{"formula": "ZrTaSnS6", "sg": "No. 8", "case": "-1% equibiaxial strain in (001)", "xc": "r2SCAN+D3(BJ)", "maximum distance from Sn to its first-shell neighbors [Å]": 2.643, "strain component in the direction normal to (001) [%]": 0.690}
{"formula": "PdSn", "sg": "No. 62", "case": "uniaxially strained by -1.6% along [010]", "xc": "r2SCAN meta-GGA", "maximum distance from Sn to its first-shell neighbors [Å]": 2.824, "mean transverse strain ε_trans [%]": 0.750}